First-principles data

r²SCAN gives ErPt₂ on O-terminated diamond(100) an interfacial energy σ of -3.42 J/m^2.